| formula | space group | system | functional | remark | result |
|---|---|---|---|---|---|
| ordered Hf0.5Zr0.5O2 | P-1, triclinic | F in an interstitial position, chemically ordered alloy, elemental reservoirs (Δμi = 0 for all species) | HSE06 | a lower state may be missing; the guest may have taken a host atom's site; not checked against measurements | ΔEf(q = +1) with the Fermi energy at the VBM -2.26 eV |
| cubic diamond (C) | - | Be at a substitutional site, optimal growth conditions for doping, Be at -0.48 eV and C at 0.12 eV on a chemical-potential scale where the pure elements are 0 | r2SCAN with HSE06 band edges | not checked against measurements | ΔEf(q = +1) with the Fermi energy at the VBM 5.35 eV; ΔEf(q = 0) with the Fermi energy at the VBM 6.00 eV; ΔEf(q = -1) with the Fermi energy at the VBM 7.20 eV |
| zinc telluride (ZnTe) | - | Cu in an interstitial position, dopant-favourable growth limit, μ_Cu − μ_Cu(elemental) = 0 eV | r2SCAN+rVV10 with HSE06 band edges | a lower state may be missing; not checked against measurements | ΔEf(q = +1) with the Fermi energy at the VBM 0.42 eV; ΔEf(q = 0) with the Fermi energy at the VBM 2.27 eV; midgap formation energy 1.58 eV |
| ordered Ge0.25Si0.75 | P-4m2, tetragonal | Ge-site vanadium, atomically ordered alloy, growth limit most favourable to defect formation, vanadium and germanium chemical potentials of -1.39 and 0 eV, respectively, measured from the elements | r2SCAN with HSE06 band edges | not checked against measurements | ΔEf(q = 0) with the Fermi energy at the VBM 4.01 eV; ΔEf(q = -1) with the Fermi energy at the VBM 4.23 eV; ΔEf(q = -2) with the Fermi energy at the VBM 5.83 eV; midgap formation energy 3.76 eV |
| yttrium aluminum nitride (YAl3N4) | Cm, monoclinic | N-site B, ordered alloy structure, 2a position with a local environment of 2 Al and 2 Y at distances averaging 1.99 Å, each μ fixed at its elemental reference value | HSE06 | not checked against measurements | ΔEf(q = -1) with the Fermi energy at the VBM 7.96 eV |
| indium antimonide (InSb) | - | B in an interstitial position, dopant-favourable growth limit, μ_B − μ_B(elemental) = 0 eV | r2SCAN+rVV10 with HSE06 band edges | an unsure finite-size correction; a lower state may be missing; not checked against measurements | ΔEf(q = +1) with the Fermi energy at the VBM 3.19 eV; ΔEf(q = -1) with the Fermi energy at the VBM 4.44 eV; midgap formation energy 3.37 eV |
| ZrO2 | P42/nmc | Si on Zr's site, in the growth that favours it most, with chemical potentials relative to the elements of -7.19 eV for Si and -8.96 eV for Zr | r2SCAN with HSE06 band edges | not checked against measurements | ΔEf(q = +3) with the Fermi energy at the VBM -2.72 eV; ΔEf(q = 0) with the Fermi energy at the VBM 1.39 eV; ΔEf(q = -1) with the Fermi energy at the VBM 8.04 eV; ΔEf(q = -2) with the Fermi energy at the VBM 13.29 eV; midgap formation energy 1.39 eV |
| tungsten oxide (WO3) | P21/c, monoclinic | O-site Cl, 4e site, 2 × W at avg. 1.97 Å, most favorable growth limit for this defect, Δμ(Cl) = -1.2 eV, Δμ(O) = -2.3 eV vs. the elements | r2SCAN with HSE06 band edges | not converged with the cell's size; not checked against measurements | ΔEf(q = +1) with the Fermi energy at the VBM -1.63 eV; midgap formation energy -0.08 eV |
| beta-Ga2O3 | C2/m | Cr on Ga's site, on the 4i site with 6 O neighbours at a mean 2.00 Å, in the growth that favours it most, with chemical potentials relative to the elements of -1.09 eV for Cr and -0.17 eV for Ga | r2SCAN with HSE06 band edges | not checked against measurements | ΔEf(q = +2) with the Fermi energy at the VBM -2.24 eV; ΔEf(q = +1) with the Fermi energy at the VBM -1.65 eV; ΔEf(q = 0) with the Fermi energy at the VBM 0.04 eV; midgap formation energy 0.04 eV |
| aluminum arsenide (AlAs) | - | As-site Si, optimal growth conditions for doping, Si at 0 eV and As at -1.25 eV on a chemical-potential scale where the pure elements are 0 | r2SCAN with HSE06 band edges | the defect may not keep this charge in a larger cell; not checked against measurements | ΔEf(q = +1) with the Fermi energy at the VBM 1.47 eV |
| zinc-blende BP | - | B-site Ta, optimal growth conditions for doping, Ta at -1.48 eV and B at -0.39 eV on a chemical-potential scale where the pure elements are 0 | r2SCAN with HSE06 band edges | not converged with the cell's size; not checked against measurements | ΔEf(q = +2) with the Fermi energy at the VBM 5.50 eV; ΔEf(q = +1) with the Fermi energy at the VBM 6.17 eV; ΔEf(q = 0) with the Fermi energy at the VBM 6.88 eV; ΔEf(q = -1) with the Fermi energy at the VBM 9.19 eV; midgap formation energy 6.88 eV |
| beta-MoSi2 | P6222 | interstitial Na, in the growth that favours it most, with chemical potentials relative to the elements of 0 eV for Na | r2SCAN with HSE06 band edges | an unsure finite-size correction; a lower state may be missing; not checked against measurements | ΔEf(q = +1) with the Fermi energy at the VBM 8.04 eV; ΔEf(q = 0) with the Fermi energy at the VBM 8.28 eV; midgap formation energy 8.28 eV |